Simulation summary

At the DFT-PBEsol level, Ag2 Co2 Cu1 (R3m) shows a net spin moment of 0.66 Bohr magnetons per atom. At the PBEsol+SOC level, the (001) Nd1 P5 surface (P2_1/m) (5.2 Å thick layer) shows a net spin moment of 0.50 Bohr magnetons per atom. According to HSE12s, the (010) surface of CaIrO4 (P21/c) (5.1 Å film) has a net spin moment of 0.17 Bohr magnetons per atom. At the DFT-HSE06 level, the (010) F3 In1 Mn1 surface (Ama2) (13.5 Å thick layer) (remark: not the ground state) shows a net spin moment of 1.00 Bohr magnetons per atom. According to DFT-r2SCAN, Cr1 N4 Ta1 Ti2 (P2/m) has a net spin moment of 0.27 Bohr magnetons per atom. In experiments on Co3 Nb1 (C15, Fd-3m), the saturation moment per atom is 0.128 μB. At the DFT-r2SCAN level, Co3 Nb1 (Fmmm) shows a net spin moment of 0.73 Bohr magnetons per atom. At the vdW-DF2 level, Co5 Ni2 (C2/m) shows a net spin moment of 1.30 Bohr magnetons per atom. At the DFT-PBEsol level, Co2 Ni1 Pd2 (I4mm) shows a net spin moment of 0.92 Bohr magnetons per atom. At the r2SCAN+rVV10 level, Cu4 Ni3 (C2/m) shows a net spin moment of 0.18 Bohr magnetons per atom. According to r2SCAN+rVV10, the (010) Co5 Ir1 Sc6 surface (Cmmm) (19.7 Å thick layer) has a net spin moment of 0.16 Bohr magnetons per atom. According to DFT-r2SCAN, Cu1 Fe1 Hf2 (Fm-3m) has a net spin moment of 0.08 Bohr magnetons per atom. At the DFT-r2SCAN level, the (100) In1 Pt2 U2 surface (P4_2/mnm) (11.1 Å thick layer) (remark: doubtful: the cells may differ in a second way, such as a distortion that only some of them made, so their differences needn't come from the stated change) shows a net spin moment of 0.93 Bohr magnetons per atom. According to DFT-HSE06, the (001) Ir1 K2 O4 surface (C2/m) (11.6 Å thick layer) has a net spin moment of 0.14 Bohr magnetons per atom. At the DFT-PBEsol level, the (110) surface of MnAl4 (I4/m) (13.2 Å film) shows a net spin moment of 0.37 Bohr magnetons per atom. At the DFT-r2SCAN level, Ag1 Mn2 Pd6 (C2/m) (remark: not the ground state) shows a net spin moment of 1.09 Bohr magnetons per atom. According to DFT-r2SCAN, the (10-10) surface of FeCo5 (P-62m) (3.7 Å film) has a net spin moment of 2.08 Bohr magnetons per atom. At the HSE12 level, the (110) Ag2 As1 Mn2 S6 surface (C2/m) (15.2 Å thick layer) (remark: not the ground state) shows a net spin moment of 0.52 Bohr magnetons per atom. According to DFT-r2SCAN, CoRu3Ni3 (Imm2) has a net spin moment of 0.63 Bohr magnetons per atom. According to DFT-r2SCAN, the (100) surface of FeSO4 (Pmn21) (8.9 Å film) (remark: not the ground state) has a net spin moment of 0.67 Bohr magnetons per atom. According to DFT-PBEsol, Co1 Ni2 Pd1 (P-6m2) has a net spin moment of 0.84 Bohr magnetons per atom. At the DFT-PBEsol level, a thin film exposing the (110) face of Au4 Mn1 Y1 (thickness of about 8 Å, with substitution of the outermost Au by Pd) shows a net spin moment of 0.72 Bohr magnetons per atom. According to DFT-PBEsol, the (101) surface of Pr2BiO2 (I4/mmm) (11.3 Å film) (remark: doubtful) has a net spin moment of 0.80 Bohr magnetons per atom. At the DFT-PBEsol level, the (100) Co1 Fe2 Ni2 Pd1 surface (C2/m) (15.1 Å thick layer) shows a net spin moment of 1.48 Bohr magnetons per atom. At the DFT-PBEsol level, the (100) surface of Fe3S (I-4) (8.9 Å film) shows a net spin moment of 1.49 Bohr magnetons per atom.